Computed values

With DD-PBE0 on HSE06 geometries, we obtain for carbon replacing silicon in alpha-quartz SiO2 (charge +1, spin 1/2, about C1 symmetry, nucleus: Si with 4 O at 1.60 to 1.66 Å, 1.66 Å from the atom with the most spin) (remark: the isotropic part lacks core polarization) a ²⁹Si Fermi contact term of 40.6 MHz and an axial spin-dipolar term b of the ²⁹Si A-tensor (A∥ = a_iso + 2b) of -0.76 MHz.

With r2SCAN meta-GGA, we obtain for a Zn atom (bonded to 4 O; 3.27 Å from the defect) at interstitial H (charge -1; as a hydroxyl; nearest metals Ga at 2.4 Å, Zn at 2.6 Å, In at 3.0 Å, Ga at 3.1 Å and Zn at 3.3 Å) in amorphous InGaZnO_x (In/Ga/Zn molar ratio 1/3/2) (remark: not checked against measurements; a learned potential made the glass; metals trap two of the electrons, and in HSE06 such forms are almost never as stable as charge +1; includes a lasting rearrangement of the glass; without the cell's charged background, about 0.2 eV higher per unit of positive charge; with the core hole its sign may differ) an initial-state Zn 1s binding energy relative to the average for zinc in the defect-free film of -0.05 eV and an initial-state Zn 1s core-level binding energy shift relative to the same atom in the defect-free structure of 0.01 eV.